DFT results

[r²SCAN] AlGe3Ni4 (space group Cm, #8) (remark: metallic, and in good metals electrons carry most of the heat): B/G ratio = 2.17, longitudinal wave speed cL = 5.76 km/s, transverse sound velocity = 3.08 km/s, average sound velocity = 3.44 km/s, TD = 434 K, amorphous limit of the lattice thermal conductivity = 1.2 W/m·K
[r2SCAN+rVV10] Br10NRe2Tl3 (space group I4/mmm, #139): ⟨V_Bader⟩(Tl) = 30.7 Å³, ⟨V_Bader⟩(Re) = 13.8 Å³, ⟨V_Bader⟩(N) = 13.9 Å³, ⟨V_Bader⟩(Br) = 33.2 Å³
[HSE] C2CsO2 (space group C2/m, #12): computed direct band gap = 4.32 eV, computed band gap with SOC = 4.21 eV
[r²SCAN] Co2CuIrSc4 (space group R-3m, #166): plasma energy = 3.21 eV, rms electron group velocity at EF = 3.19 ×10⁵ m/s, ρ0 × λ = 17.1 ×10⁻¹⁶ Ω m², lowest plasma frequency ωp = 3.19 eV, maximum plasma energy ħω_p = 3.24 eV, best-axis ρλ = 16.7 ×10⁻¹⁶ Ω m²
[r²SCAN] Ba2GaIn4Sn3 (space group P-4m2, #115): ⟨V_Bader⟩(Ba) = 30.5 Å³, ⟨V_Bader⟩(In) = 28.7 Å³, ⟨V_Bader⟩(Ga) = 27.5 Å³, ⟨V_Bader⟩(Sn) = 34.1 Å³
[r²SCAN] δ-tantalum oxynitride: Ta 5d electron count per atom (filled states) = 2.4, Ta 5d-band center vs. VBM (occupied states) = -3.84 eV, O 2p electron count per atom (filled states) = 4.9, O 2p-band center vs. VBM (occupied states) = -3.71 eV, N 2p electron count per atom (filled states) = 4.1, N 2p-band center vs. VBM (occupied states) = -2.23 eV
[r²SCAN] Rb2Zn2O3 (space group C2/m): energy separation ΔE to the next valence band = 0.09 eV
[r²SCAN] Ba3Pd2Zn3 (space group Cmcm, #63): hyperbolic bandwidth = 0.00 eV, mean imaginary dielectric constant ε₂ due to interband transitions at wavelengths of 800 to 2500 nm = 35
[r2SCAN+rVV10] As2CsInRb2 (space group Ibam, #72): Cs 5p electron count per atom (filled states) = 5.9, Cs 5p-band center vs. VBM (occupied states) = -9.66 eV, Rb 4p electron count per atom (filled states) = 6.0, Rb 4p-band center vs. VBM (occupied states) = -12.09 eV, In 5s electron count per atom (filled states) = 1.1, In 5s-band center vs. VBM (occupied states) = -5.17 eV
[r2SCAN shifted to the HSE06 gap] Ca2CuF2O10Te4 (space group P-1, #2): RI at 589 nm (vibration direction 52° from b) = 1.73, index of refraction at 48° to the a-axis for a wavelength of 589 nm = 1.85, RI at 589 nm (vibration direction 42° from b) = 1.86
[r²SCAN] Ir5Y2Zn5 (space group Pmmm, #47): Y 4d electron count per atom (filled states) = 2.2, occupied Y 4d band center relative to the Fermi level = -2.84 eV, Ir 5d electron count per atom (filled states) = 8.3, occupied Ir 5d band center relative to the Fermi level = -2.69 eV, Zn 3d electron count per atom (filled states) = 9.9, occupied Zn 3d band center relative to the Fermi level = -7.45 eV
[r²SCAN] Li3(NH)(NH2) (space group Pm): energy separation ΔE to the next valence band = 0.34 eV
[r²SCAN] AlBa2Cu3Ge4 (space group P-4m2, #115): avg. Bader charge (Ba) = 1.22 e, avg. Bader charge (Cu) = -0.20 e, avg. Bader charge (Al) = 1.50 e, avg. Bader charge (Ge) = -0.84 e
[r2SCAN+SOC] C32H32N2O4S4 (space group P-1): valence-band spin splitting = 0.00 meV, spin-splitting coefficient αVB = 0.00 eV Å, SOC-induced conduction-band spin splitting = 0.00 meV, SOC-induced spin-splitting parameter α (conduction band) = 0.00 eV Å
[r²SCAN] Mn2Pd8Sc (space group C2/m, #12): volume = 15 A^3/atom
[r²SCAN] ordered ScIn0.8Ga0.2 (space group P4/mmm, #123): elastic constant C11 = 103 GPa, elastic constant C12 = 58.3 GPa, elastic constant C13 = 56.8 GPa, elastic constant C33 = 117 GPa, elastic constant C44 = 62.0 GPa, elastic constant C66 = 52.2 GPa